{"formula": "orthorhombic magnesium nickel oxide MgNiO2", "sg": "Pmmm", "case": "uniaxial strain ∥ [001]: -4.5%", "xc": "HSE06", "net moment [μB/atom]": 0.0}
{"formula": "hexagonal Zn6SeS5", "sg": "P-62m", "xc": "TASK", "calculated band gap [eV]": 1.3}
{"formula": "Cs3Li3As2", "sg": "R-3m", "xc": "PBEsol", "mean electron mass [m_e]": 0.19}
{"formula": "monoclinic Hg4O2TeS", "sg": "Cm", "xc": "PBEsol", "volume [Å³/atom]": 22}
{"formula": "TiAuIn2", "sg": "P4/mmm", "xc": "r²SCAN+rVV10", "density of states within about 0.2 eV of the Fermi level [states/eV per atom]": 0.540, "mean Fermi velocity [10⁵ m/s]": 4.475}
{"formula": "WTaNbRu3", "sg": "P4mm", "xc": "MACE-MPA-0 (machine-learned potential)", "shear modulus (Hill average) [GPa]": 71.80, "Young's modulus (Hill average) [GPa]": 192.8, "elastic constant C11 [GPa]": 339.9, "elastic constant C12 [GPa]": 81.94, "elastic constant C13 [GPa]": 169.6, "elastic constant C33 [GPa]": 335.8}
{"formula": "tetragonal mercuric sulfide (HgS)", "sg": "P42/mnm", "xc": "HISS", "calculated band gap [eV]": 1.0, "experiment": "HgS (red HgS, P3121): band gap 2.1 eV"}
{"formula": "Ta3Si", "sg": "I4/mmm", "xc": "N12", "volume [Å³/atom]": 17}
{"formula": "monoclinic rubidium potassium thallium bromide RbK2TlBr4", "sg": "P2/m", "case": "+3.6% (001) biaxial strain, out-of-plane dimension fixed", "xc": "HSE06", "calculated band gap [eV]": 4.7}
{"formula": "AlBNP", "sg": "Pmc21", "xc": "evGW0@r²SCAN", "calculated smallest direct gap [eV]": 2.094}
{"formula": "CoPt2Ni", "sg": "C2/m", "xc": "SevenNet-0 (machine-learned potential)", "volume [Å³/atom]": 13}
{"formula": "trigonal strontium lanthanum gold phosphide SrLaAu2P2", "sg": "P-3m1", "case": "uniaxial strain ∥ [11-20]: -1.2%", "xc": "PBEsol", "lowest optical phonon at the zone centre (negative if imaginary) [cm⁻¹]": 59.90}
{"formula": "tetragonal Pb3SnSeTe3", "sg": "P4/mmm", "case": "(001)-plane biaxial strain: +1%", "xc": "PBEsol", "lowest optical phonon at the zone centre (negative if imaginary) [cm⁻¹]": -41.32}
{"formula": "tetragonal barium vanadium nickel antimonide BaVNiSb2", "sg": "I-4m2", "xc": "PBEsol", "transverse speed of sound in a polycrystal [km/s]": 1.888, "elastic Debye temperature [K]": 218.0}
{"formula": "rhombohedral zinc aluminum bismuth oxide Zn2AlBiO6", "sg": "R3", "case": "(11-20)-plane biaxial strain: -3%", "xc": "r2SCAN", "volume [Å³/atom]": 10}
{"formula": "cubic In4AsBi3", "sg": "P-43m", "case": "in the unit cell of Ga4AsBi3", "xc": "HSE06", "calculated band gap [eV]": 0.0}
{"formula": "hexagonal Ca3Al intermetallic", "sg": "P-6m2", "xc": "r2SCAN", "density of states within about 0.2 eV of the Fermi level [states/eV per atom]": 1.050, "mean Fermi velocity [10⁵ m/s]": 3.220, "Drude plasma energy (mean over directions) [eV]": 4.028, "Drude plasma energy (in the basal plane) [eV]": 4.393, "Drude plasma energy (along c) [eV]": 3.173, "resistivity times mean free path, ρλ (mean over directions) [10⁻¹⁶ Ω m²]": 15.58}
{"formula": "trigonal mercury zinc telluride HgZn7Te8", "sg": "P3m1", "xc": "PBEsol", "lowest optical phonon at the zone centre (negative if imaginary) [cm⁻¹]": 17.10, "mean lattice thermal conductivity at 300 K [W/(m K)]": 3.208, "lattice thermal conductivity across the c axis at 300 K [W/(m K)]": 3.880, "mean lattice thermal conductivity at 300 K with a single isotope of each element [W/(m K)]": 3.284}
{"formula": "monoclinic Hg2OTe", "sg": "Cm", "xc": "SOGGA", "density of states within about 0.4 eV of the Fermi level [states/eV per atom]": 0.130}
{"formula": "monoclinic Sr2Ag3In intermetallic", "sg": "Cm", "case": "1 GPa", "xc": "r²SCAN+SOC", "density of states within about 0.2 eV of the Fermi level [states/eV per atom]": 0.565}
{"formula": "tetragonal LiIn2SbTe2", "sg": "I-4m2", "case": "(110)-plane biaxial strain: +0.75%", "xc": "PET-OMAD-S (machine-learned potential)", "remark": "without LO-TO splitting", "top optical phonon [cm-1]": 323}
{"formula": "tetragonal indium gallium aluminum antimonide In4Ga3AlSb8", "sg": "P-4m2", "xc": "evGW@r²SCAN", "calculated band gap [eV]": 0.7}
{"formula": "MgCd2BiClI2", "sg": "Pm", "xc": "PBEsol", "remark": "without LO-TO splitting", "top optical phonon [cm-1]": 264}
{"formula": "monoclinic KRbMg3GeP4", "sg": "P2", "case": "uniaxial strain ∥ [001]: -1.2%", "xc": "r2SCAN", "remark": "without LO-TO splitting", "top optical phonon [cm-1]": 382}
{"formula": "tetragonal Cd2GeSiN4", "sg": "I-4", "xc": "LDA", "calculated band gap [eV]": 1.6}
{"formula": "trigonal sodium rhodium sulfide NaRhS2", "sg": "P-3m1", "xc": "PBEsol", "bulk modulus [GPa]": 74}
{"formula": "trigonal HfSSe", "sg": "P3m1", "xc": "PET-OMat-S+D3(BJ) (machine-learned potential)", "volume [Å³/atom]": 23}
{"formula": "orthorhombic WMoRu3Ag3 intermetallic", "sg": "Amm2", "xc": "r2SCAN", "electron-phonon coupling constant λ": 0.451, "electrons' mean free path at 300 K [nm]": 3.449}
{"formula": "Mg4CuGa", "sg": "I422", "xc": "PET-OMat-S (machine-learned potential)", "energy of formation [eV/atom]": -0.1}
{"formula": "rhombohedral lead tin selenide Pb3SnSe4", "sg": "R-3m", "case": "(0001)-plane biaxial strain: -1%", "xc": "CHGNet 0.3.0 (machine-learned potential)", "energy relative to the unstrained cell [meV/atom]": 0.332, "mean in-plane stress, positive in tension [GPa]": -0.164}
{"formula": "tetragonal Li2HgSiSe4", "sg": "I-42m", "xc": "PBEsol", "remark": "without LO-TO splitting", "top optical phonon [cm-1]": 434}
{"formula": "In5P3As2", "sg": "I-4m2", "xc": "GFN1-xTB (tight binding)", "shear modulus (Hill average) [GPa]": 20.09, "Young's modulus (Hill average) [GPa]": 54.36, "elastic constant C11 [GPa]": 93.93, "elastic constant C12 [GPa]": 38.86, "elastic constant C13 [GPa]": 52.09, "elastic constant C33 [GPa]": 80.31}